Within DFT-r2SCAN, a Zn atom (bonded to 4 O; 2.26 Å from the defect) at interstitial H (charge -1; as a hydroxyl; nearest metals Zn at 2.2 Å, Zn at 2.3 Å, Ga at 2.4 Å, In at 2.7 Å and In at 3.0 Å) in amorphous InGaZnO4 (remark: such values missed their lab check; a learned potential made the glass; it may ionize in a larger cell; metals trap two of the electrons, and in HSE06 such forms are almost never as stable as charge +1; includes a lasting rearrangement of the glass) is found to have a ⁶⁷Zn quadrupole coupling C_Q (eQV_zz/h) of 20.3 MHz and an asymmetry parameter of the nuclear quadrupole interaction of 0.70.

Within DFT-HSE06, Co_Se defect in a free-standing 2H-MoSe2 monolayer (remark: such values missed their lab check) is found to have a (+/0) defect level above the top of the valence band of 0.54 eV, a donor ionization energy (+/0) of 1.44 eV, an ε(+1/0) vs. vacuum of -5.18 eV, an acceptor ionization energy (0/−) of 1.65 eV, a (0/−) defect level below the bottom of the conduction band of 0.32 eV and an ε(0/-1) vs. vacuum of -4.07 eV.

Within scalar-relativistic Hartree-Fock, an isolated system of one neutral sulfur atom and one neutral iodine atom (lowest-energy electronic solution found, vs. two non-interacting atoms) (remark: not checked against measurements) is found to have a potential energy of interaction with the atoms 2 Å apart of 0.651 eV and a potential energy of interaction with the atoms 2.2 Å apart of -0.579 eV.

Within DFT-r2SCAN, the interfacial H interstitial in the coincidence cell of tetragonal MoSi2(110) on Ta-terminated WC-type TaN(0001) (one impurity atom per 0.71 nm², near-coincidence match of 4:9 surface cells, in-plane rotation 0.1°, misfit accommodated by straining TaN 2.8% and 2.5%) (remark: this method missed its lab check; an idealized interface, with no sites tried inside the TaN; the host has moments that may be an artifact; the conductor would break within itself first) is found to have a free-surface minus interface segregation energy per solute atom (Rice-Wang, negative = embrittling), with the solute on the TaN fracture surface of -1.61 eV and a ΔW_sep/A, solute on the TaN fracture surface of -0.36 J/m2.

A Zn atom (bonded to 4 O; 3.90 Å from the defect) (the lower in coupling of 2 such) at interstitial H (charge -1; as H on metal; nearest metals Zn at 1.6 Å, Zn at 1.7 Å, Zn at 2.4 Å, Zn at 2.6 Å and Zn at 3.1 Å) in amorphous oxide of In and Zn in the atomic ratio 1:5 was studied in LAK on r2SCAN geometries (remark: such values missed their lab check; a learned potential made the glass; usually not the lowest form at this charge; the sign means little, as η is near 1), where its ⁶⁷Zn quadrupole coupling C_Q (eQV_zz/h) equals -17.3 MHz.

Within DFT-r2SCAN, the P21/c monoclinic phase of Hf0.5Zr0.5O2 with La dopants at 6.25% of cation sites and charge-neutralizing O vacancies at 1.56% of sites (in-plane lattice fixed to the polar phase's (001) plane at 0% biaxial strain, most stable orientation of this phase, one Hf15Zr15La2O63 special quasirandom structure) (remark: not checked against measurements) is found to have a mean static relative permittivity at constant strain of 19.7, a zero-frequency out-of-plane permittivity, strain-clamped, with the long axis along the film normal and an in-plane twofold axis of 16.9, a mean optical dielectric constant of 4.71, a minimum principal static dielectric constant (clamped, constant strain) of 16.5, a middle principal static relative permittivity at fixed strain of 21.2 and a largest principal static dielectric constant at fixed strain of 21.5.

Within PBE0-D3(BJ)//ωB97X-D3(BJ), the gas-phase dissociation PtH → Pt + H (remark: not checked against measurements; a ground state's spin is unsure) is found to have a bond dissociation energy at 0 K of 3.38 eV.

Within r2SCAN-D4//ωB97X-D3(BJ), a gas-phase ligand-exchange intermediate (reactants HfCl4 + BH3, products HfHCl3 + BH2Cl) (total spin 0, having both the existing and the new bonds) (remark: not checked against measurements) is found to have a H_rel (298 K, separated reactants as zero) of -80.9 kJ/mol.

MoF5* + B* → MoF4* + BF* on Mo(110) predosed to 23.2 B per nm² (lateral cell area: 1.12 nm²) was studied in RPBE//rev-vdW-DF2 (remark: a ligand has nearly left the adsorbed molecule; the barrier may be too high, as the path starts above the reactants' lowest state; only an estimate, as no saddle converged), where its activation energy relative to the separately adsorbed reactants equals 1.42 eV.

Within harmonic transition-state theory on optB88-vdW//rev-vdW-DF2, the dissociation of adsorbed BH3 into adsorbed BH2 and H on Rh(211) (remark: the same calculation in rev-vdW-DF2 missed its lab check on barriers) is found to have a base-10 logarithm of the forward reaction rate constant in s⁻¹ at 200 °C of 12.2, a base-10 logarithm of the forward reaction rate constant in s⁻¹ at 300 °C of 12.5, a base-10 logarithm of the forward reaction rate constant in s⁻¹ at 400 °C of 12.7, a log10 of the reverse rate coefficient in s⁻¹ per surface site at 300 °C, for unit coverages of the reacting species of 8.1 and a log10 of the reaction probability per gas-surface collision at 300 °C of 0.0.

Within ωB97M-V/SMD//B3LYP-D4, the Si-N bond-breaking reaction in wet etching of silicon nitride (modeled as a Si(OH)3-N(SiH3)2 cluster) by aqueous HF2⁻ with NH4⁺ (associative mechanism, 3 additional explicit waters, preformed etchant complex at 1 mol/L) (remark: this method missed its lab check; the change with temperature is unreliable; ωB97M-V's Si-N barriers are far below those from measured etch rates) is found to have a free energy of activation ΔG_act (80 °C, max. rise from reactants or any prior minimum) of 73.6 kJ/mol and a base-10 logarithm of the per-bond Eyring rate in s⁻¹ at 80 °C and a pre-associated etchant concentration of 1 mol L⁻¹ of 2.0.

Within PBE0-D3(BJ), the gas-phase reaction Zn(OtBu)2 + H2S → Zn(OtBu)(SH) + tBuOH (remark: not checked against measurements) is found to have a molar enthalpy of reaction, Δ_rH_m, at 298 K of -60.7 kJ/mol and a ΔS_rxn at 298 K and 1 bar of 33 J/(mol K).